Task: estimate the transition-state theory on rev-vdW-DF2//r²SCAN+rVV10 (no better than guessing on published processes) result for the initial uptake of isopropoxodimethylaluminium with no inhibitor on bare Cu(111) versus amorphous SiO2 with 4.1 OH per nm² (precursor at 10 Pa) (remark: this method missed its lab check on sticking probabilities; first steps on ideal surfaces, not a film's selectivity; one patch of a glass that a learned potential made; the reference surface relaxed to a lower form; the slab has a lower form; this approach missed its lab check on selectivity; uptake on Cu(111) may be too high; uptake on SiO2 may be too high).
Answer: orders of magnitude by which uptake on Cu(111) is faster than on SiO2 at 150 °C -0.4